DFT results

Calculations on the reaction C2H5S* → C2H4 + SH* at a full inhibitor layer of diethyl sulfide (bound by Et2S → C2H5S* + C2H5*; 2.5 per nm²) on bare Ru(0001) (1.57 nm² cell) with transition-state theory on rev-vdW-DF2//r2SCAN+rVV10 (remark: r2SCAN+rVV10 missed its lab check on layers' densities and losses; the reference surface relaxed to a lower form; with estimated vibrations) yield a log10 of the forward rate constant in s⁻¹ at 250 °C of 0.5.
Calculations on H2 adsorbed on a-Al2O3/O-Mo(PhEt)(PhEt·H)* with 7.2 OH nm⁻², formed via O-H* + Mo(PhEt)2 → O-Mo(PhEt)(PhEt·H)* (2.22 nm² periodic slab model) with transition-state theory on rev-vdW-DF2//r2SCAN+rVV10 (remark: not checked against measurements; one patch of a glass that a learned potential made; the slab has a lower form) yield a log10 of the rate coefficient for molecular desorption in s⁻¹ at 150 °C of 12.8, a log10 of the rate coefficient for molecular desorption in s⁻¹ at 250 °C of 12.7, a log10 of the rate coefficient for molecular desorption in s⁻¹ at 350 °C of 12.7 and a log10 of the rate coefficient for molecular desorption in s⁻¹ at 450 °C of 12.6.
With transition-state theory on optB88-vdW//r2SCAN+rVV10, we obtain for the reaction WCl5 → WCl4* + Cl* at a full inhibitor layer of butanethiol (bound by BuSH → C4H9S* + ½ H2; 6.1 per nm²) on bare (110) face of tungsten (supercell area 1.48 nm², p_gas = 10 Pa) (remark: not checked against measurements; from a constrained structure, not a true saddle; the adsorbed precursor is ionized, so this holds only at about one per cell; the inhibitors move aside, over an unknown barrier; the top may be a constrained point on the way into the layer; with estimated vibrations) a log10 of the first-order rate constant for reaction of the adsorbed species, in s⁻¹, at 400 °C of -14.2.
With ωB97M-V//r2SCAN+rVV10, we obtain for the reaction Ru(tmm)(CO)3 → Ru(tmm)(CO)2* + CO (Ru(tmm)(CO)3 = tricarbonyl(trimethylenemethane)ruthenium) at a full inhibitor layer of 1,3-diisopropylimidazol-2-ylidene (bound by IiPr + H* → C9H17N2*; 0.7 per nm²) on amorphous SiO2 with 4.1 OH per nm² (1.45 nm² cell) (remark: not checked against measurements; an unconfirmed saddle; one patch of a glass that a learned potential made; the slab has a lower form) an apparent barrier (transition state vs. separated reactants) of 1.02 eV, an energy barrier with respect to the adsorbed state of 1.74 eV and a ΔE_TS, inhibited minus uninhibited surface, each at its best site of 0.19 eV.
Calculations on the reaction Ru(chd)(CO)2* + H2 → RuH(CO)2(chd·H)* (and then RuC8H10O2 leaves to the gas) on amorphous HfO2 (6.7 OH·nm⁻²) following chemisorption of Ru(chd)(CO)3 as Ru(chd)(CO)2* + CO (supercell area 1.19 nm², p_gas = 10 Pa) with transition-state theory on ωB97M-V//r2SCAN+rVV10 (remark: not checked against measurements; a higher saddle may lie on the way; a lower path may exist; an upper limit; one patch of a glass that a learned potential made) yield a log10(net TOF / s⁻¹) at 150 °C, without competing reactions of -5.9, a log10(net TOF / s⁻¹) at 250 °C, without competing reactions of -4.0, a log10(net TOF / s⁻¹) at 350 °C, without competing reactions of -2.7 and a log10(net TOF / s⁻¹) at 450 °C, without competing reactions of -1.8.
Calculations on the reaction Co(CO)3(NO) → O* + C3CoNO3* on bare (100) face of TiN (1.16 nm² periodic slab model) with rev-vdW-DF2//r2SCAN+rVV10 (remark: not checked against measurements; its electronic state is in doubt; other bonds change too) yield an energy change from isolated reactants to adsorbed products, surface annealed of -2.59 eV.
With transition-state theory on r2SCAN+rVV10, we obtain for the reaction [C4H9S]* + SiH(NMe2)3 → NMe2* + [C4H9S]SiH(NMe2)2 (SiH(NMe2)3 = tris(dimethylamino)silane) at a full inhibitor layer of butanethiol (bound by BuSH → C4H9S* + ½ H2; 6.1 per nm²), less one molecule per cell, on bare (111) face of copper (supercell area 1.48 nm², p_gas = 10 Pa) (remark: not checked against measurements; from a constrained structure, not a true saddle; the final products' energy is unknown; with estimated vibrations) a log10(net TOF / s⁻¹) at 150 °C, without competing reactions of -36.9, a log10(net TOF / s⁻¹) at 250 °C, without competing reactions of -30.3 and a log10(net TOF / s⁻¹) at 350 °C, without competing reactions of -25.8.
With transition-state theory on optB88-vdW//r2SCAN+rVV10, we obtain for the reaction Ta(NtBu)(NMe2)3 → Ta(NtBu)(NMe2)2* + NMe2* (Ta(NtBu)(NMe2)3 = (tert-butylimido)tris(dimethylamido)tantalum) at a full inhibitor layer of butanethiol (bound by BuSH → C4H9S* + ½ H2; 5.9 per nm²), less one molecule per cell, on bare (110) face of molybdenum (supercell area 1.54 nm², p_gas = 10 Pa) (remark: not checked against measurements; from a constrained structure, not a true saddle; its electronic state is in doubt; the inhibitors move aside, over an unknown barrier; with estimated vibrations) a log10 of the first-order rate constant for reaction of the adsorbed species, in s⁻¹, at 250 °C of -48.1.